Task: estimate the transition-state theory on HSE06-D3(BJ)//r2SCAN+rVV10 result for the reaction InCl3(g) → InCl2* + Cl* (dissociative adsorption; InCl2 goes to the Ge rest atom and Cl to the Ge adatom) at an adatom and the nearest rest atom (bare Ge and bare Ge) on clean Ge(111)-2×2 adatom surface (A = 1.66 nm² per surface cell) (remark: r2SCAN+rVV10 missed its lab check on barriers; the saddle may be that of another motion).
Answer: log10(k/s⁻¹) from the adsorbed state at 300 °C 9.6, log10(k/s⁻¹) from the adsorbed state at 400 °C 10.0 and log10(k/s⁻¹) from the adsorbed state at 500 °C 10.3

Task: estimate the transition-state theory on HSE06-D3(BJ)//r2SCAN+rVV10 with a CCSD(T) cluster correction result for the reaction O-H* + O-AlMe2* → (O)2AlMe* + CH4 (later ligand exchange; following O-H* + AlMe3 → O-AlMe2* + CH4; the grafted Al is bonded to one O and one OH of the surface) on α-cristobalite SiO2(101) slab with 4.9 single Si–OH groups per square nanometer of surface (in-plane supercell area of 1.63 nm²) (remark: r2SCAN+rVV10 missed its lab check on barriers).
Answer: log10 of the barrier-crossing rate constant (k in s⁻¹) at 100 °C 4.7, log10 of the barrier-crossing rate constant (k in s⁻¹) at 200 °C 6.5, log10 of the barrier-crossing rate constant (k in s⁻¹) at 300 °C 7.7 and log10 of the barrier-crossing rate constant (k in s⁻¹) at 400 °C 8.6

Q: What does transition-state theory on rev-vdW-DF2//r2SCAN+rVV10 give for the reaction BH3 → BH2* + H* (dissociative adsorption) on adsorbate-free Al(111) (A = 1.10 nm² per surface cell) (remark: r2SCAN+rVV10 missed its lab check on barriers)?
A: The log10(k/s⁻¹) from the adsorbed state at 100 °C is -1.1, the log10(k/s⁻¹) from the adsorbed state at 200 °C is 2.0, the log10(k/s⁻¹) from the adsorbed state at 300 °C is 4.0 and the log10(k/s⁻¹) from the adsorbed state at 400 °C is 5.4.

Q: What does transition-state theory on RPBE//r2SCAN+rVV10 give for the reaction H2O → OH* + H* (dissociative adsorption) on bare wurtzite ZnO(10-10) (in-plane supercell area of 1.34 nm²) (remark: r2SCAN+rVV10 missed its lab check on barriers; a higher saddle may lie on the way; a lower path may exist)?
A: The log10(k/s⁻¹) from the adsorbed state at 100 °C is 7.6, the log10(k/s⁻¹) from the adsorbed state at 200 °C is 8.9, the log10(k/s⁻¹) from the adsorbed state at 300 °C is 9.7 and the log10(k/s⁻¹) from the adsorbed state at 400 °C is 10.2.

Task: estimate the transition-state theory on RPBE//r2SCAN+rVV10 result for the reaction F* + H* → HF (ligand's removal by adsorbed hydrogen; following HF → F* + H*) on adsorbate-free Pt(111) (A = 1.07 nm² per surface cell) (remark: not checked against measurements; its electronic state is in doubt).
Answer: log10(k/s⁻¹) at 100 °C 8.9, log10(k/s⁻¹) at 200 °C 9.7, log10(k/s⁻¹) at 300 °C 10.2 and log10(k/s⁻¹) at 400 °C 10.6

Task: estimate the transition-state theory on RPBE//r2SCAN+rVV10 result for the reaction SnH2* → SnH* + H* (decomposition of an adsorbed fragment; the group's H moves to a surface Ge atom that is two bonds from its site) bridging the two atoms of one dimer (Ge and Ge) on Ge-terminated Si(001)-2×1, otherwise clean (in-plane supercell area of 2.36 nm²) (remark: r2SCAN+rVV10 missed its lab check on barriers).
Answer: log10 of the barrier-crossing rate constant (k in s⁻¹) at 400 °C 9.3, log10 of the barrier-crossing rate constant (k in s⁻¹) at 600 °C 10.1, log10 of the barrier-crossing rate constant (k in s⁻¹) at 800 °C 10.5 and log10 of the barrier-crossing rate constant (k in s⁻¹) at 1000 °C 10.8

Task: estimate the transition-state theory on ωB97M-V//r2SCAN+rVV10 result for the reaction O-H* + [Cu(iPr-amd)]2 → O-Cu2(iPr-amd)* + HiPr-amd (first ligand exchange; iPr-amd = N,N'-diisopropylacetamidinato) on hydroxylated α-Al2O3(0001), with 15.3 bridging OH per nm² (1.37 nm² cell) (remark: r2SCAN+rVV10 missed its lab check on barriers; the products lie above the transition state).
Answer: log10(k/s⁻¹) from the adsorbed state at 100 °C -7.1, log10(k/s⁻¹) from the adsorbed state at 200 °C -3.0, log10(k/s⁻¹) from the adsorbed state at 300 °C -0.3 and log10(k/s⁻¹) from the adsorbed state at 400 °C 1.6

Q: What does transition-state theory on ωB97M-V//r2SCAN+rVV10 give for the reaction OH* + NH3 → NH2* + H2O (surface group's replacement) on hydroxylated bixbyite In2O3(111) with 3.4×10¹⁴ cm⁻² bridging OH groups (A = 1.78 nm² per surface cell) (remark: not checked against measurements; the barrier may be largely the molecule's release from another site; the products lie above the transition state)?
A: The log10(k/s⁻¹) from the adsorbed state at 400 °C is 5.3.